Simulation summary

When FeCoS2 [P-4m2] (keeping the MnCoS2 lattice) is calculated with rVV10 (remark: without LO-TO splitting), the top zone-centre optical mode is 376 1/cm. We ran DFT-HSE06 on ScAl4N5 [I4/m] and found that its mean atomic volume is 9 A^3/atom. When Zn6STe5 [C222] is calculated with DFT-HSE06, the theoretical minimum direct band gap is 2.160 eV. When TaTi2Ni6Al3 [Immm] is calculated with DFT-HSE06, the mean atomic volume is 13 A^3/atom. We ran DFT-PBEsol on GaAlP2 [I-42d] and found that its ΔE (vs. R3m phase) is 0.35 meV/atom. We ran Hartree-Fock+SOC on SrPb3S4 [R-3m] and found that its theoretical Eg is 6.0 eV. We ran DFT (LDA) on TiSe2 [R3m] and found that its frequency of the lowest Γ-point optical mode (negative values denote imaginary frequencies) is 85.20 1/cm. We ran DFT-PBEsol on NbMoNi4Si6 [Pm] (remark: doubtful: it relaxed to a cell whose proportions differ from the given one's by over 8%) and found that its mean atomic volume is 14 A^3/atom. We ran HISS on Nd3PbN [Pm-3m] (remark: doubtful: the cells may be in different spin or electronic states, so their differences needn't come from the stated change) and found that its magnetic moment is 2.2 μB/atom. We ran PET-MAD-S 1.6 (machine-learned potential) on Pd3Au3Cu3In2Sn [P-1] and found that its ΔHf is -0.2 eV per atom. We ran DFT-HSE06 on CsCl-type CoSi [Pm-3m] and found that its magnetic moment is 0.5 μB/atom. When PdNiCuIn [I-4m2] is calculated with DFT-PBEsol, the density of states within about 0.2 eV of the Fermi energy is 0.326 states/eV per atom, the mean Fermi speed is 7.806 10⁵ m/s, the G_Hill is 52.49 GPa, the isotropic Young's modulus in the Voigt–Reuss–Hill (VRH) scheme is 142.2 GPa, the second-order elastic constant C11 is 201.9 GPa and the second-order elastic constant C12 is 138.7 GPa.